scission of surface-bound Co(CH$_2$CCH$_2$)(CO)$_3$ into surface-bound Co(CH$_2$CCH$_2$)(CO)$_2$ and CO on Co(0001) by rev-vdW-DF2 → breaking Co-O bond distance at the TS 2.70 Å, ν‡ (magnitude of the imaginary frequency, fixed slab) 79 cm⁻¹, net Bader charge of the adsorbate at the transition state -1.75 e, ZPE correction to E$_a$,fwd -0.03 eV